{"compound": "AlAs0.0625P0.4375Sb0.5–InP heterointerface, (001) orientation, at the in-plane lattice constant of InP", "method": "HSE06 with spin–orbit coupling", "remark": "the electron barrier from the first layer into the second and hole barrier from the first layer into the second missed their lab checks", "conduction band offset ΔE_c (positive if lower in AlAs0.0625P0.4375Sb0.5) [eV]": -0.445}
{"compound": "Ba2IrGa7", "space_group": "P-4m2", "system": "193Ir Mössbauer spectrum", "method": "r²SCAN", "iridium quadrupole splitting Δ [mm/s]": 2.27, "V_zz at the Ir nucleus [×10²¹ V/m²]": 14.7, "iridium electric field gradient (EFG) asymmetry parameter": 0.00}